Ta3Te2Se4 (P-6m2)
functional: r2SCAN+rVV10
nearest-neighbour Ta–Se distance: 2.61 angstrom
nearest-neighbour Ta–Te distance: 2.77 angstrom

Nb2VFe3 (R-3m)
functional: DFT-r2SCAN
first-neighbor distance r(Fe–Fe): 2.44 angstrom
nearest-neighbour V–Fe distance: 2.46 angstrom
nearest-neighbour Nb–V distance: 2.86 angstrom

TlPd2F5 (Imma)
functional: DFT-r2SCAN
nearest-neighbour Pd–F distance: 1.97 angstrom
nearest-neighbour Tl–F distance: 2.89 angstrom

Sc6Ge2SbS3 (C2/m)
functional: DFT-r2SCAN
nearest-neighbour Sc–S distance: 2.63 angstrom
nearest-neighbour Sc–Ge distance: 2.69 angstrom
nearest-neighbour Sc–Sb distance: 2.82 angstrom